Simulation summary

KIn4I5 [I4/m]
functional: r²SCAN
remark: without LO-TO splitting
maximum zone-center phonon frequency (no LO-TO splitting): 114 cm⁻¹

Ta2VN3 [Ima2]
functional: GGA-PBEsol
lowest optical-branch frequency at the BZ center (negative for an imaginary mode): 146.0 cm⁻¹
λ: 0.118
average distance an electron travels between collisions at 300 K: 23.35 nm

GaAl4P2N3 [C2]
functional: mTASK
calculated bandgap: 2.44 eV

CoNi5 [P-62m]
functional: RPA@PBEsol
remark: doubtful: it includes the strain energy of another functional's geometry
formation energy from the elements: 0.00 eV/atom

SrAu2In [R-3m]
functional: HSE
calculated bandgap: 0.00 eV

ScAg2InO4 [P-3m1]
functional: PET-OMAD-S+D3(BJ) (machine-learned potential)
cell volume per atom: 13.8 Å³ per atom

ordered Ge0.25Si0.75 [Pmmn], ε_biax = +3% in the (001) plane
functional: r²SCAN
strain energy Es: 18.89 meV per atom
mean in-plane stress (negative in compression): 4.777 GPa

Li2TlGaS4 [I-4], lattice parameters set to Li2TlGaSe4 values
functional: r²SCAN
total (electronic + ionic) dielectric constant: 10.8

Zr2TaB6 [P6/mmm]
functional: DFT-LDA
D(E) averaged from about 0.2 eV below to about 0.2 eV above EF: 0.195 states/eV per atom

ordered Mg0.2Hg0.8S [I-4m2]
functional: HSE
calculated smallest direct gap: 0.978 eV

B-V2O5 [C2/c], ε_biax = +1.5% in the (010) plane
functional: r²SCAN+D3(BJ)-ATM
strain energy Es: 3.897 meV per atom
mean in-plane stress (negative in compression): 4.052 GPa

AgCu2AsTe4 [I-42m], ε_biax = -1.6% in the (001) plane
functional: r²SCAN+D3(BJ)
cell volume per atom: 27.2 Å³ per atom

Zn3NF3 [Pm-3m]
functional: r²SCAN
electron band mass: 0.29 m_0

Na2MgHgF6 [R3], -0.5% uniaxial strain along [1-100]
functional: evGW0@r²SCAN
calculated smallest direct gap: 7.163 eV

LuAl2Si2 [P-3m1], ε_biax = +0.8% in the (0001) plane
functional: PBEsol+D3
cell volume per atom: 18.7 Å³ per atom

AlNbO4 [F-43m]
functional: MACE-MPA-0 (machine-learned potential)
bulk modulus B: 81 GPa